Compound & Space group & System & Method & Result \\
\hline
Li3NiO2 & P4_2/mnm & - & PBEsol+DMFT & max. long-lived d moment (PM state) 1.029 Bohr magnetons; largest instantaneous d-shell moment m_inst 1.171 Bohr magnetons \\
MoAu4 & C2/m & - & PBEsol+DMFT & max. long-lived d moment (PM state) 1.534 Bohr magnetons; largest instantaneous d-shell moment m_inst 2.363 Bohr magnetons \\
CdMnS2 & P-4m2 & lattice parameters set to MnCoS2 values & PBEsol+DMFT & max. long-lived d moment (PM state) 4.491 Bohr magnetons; largest instantaneous d-shell moment m_inst 4.548 Bohr magnetons \\
CoY & P6_3/mmc & - & PBEsol+DMFT & max. long-lived d moment (PM state) 0.464 Bohr magnetons; largest instantaneous d-shell moment m_inst 1.472 Bohr magnetons; quasiparticle mass enhancement 1/Z 1.825 \\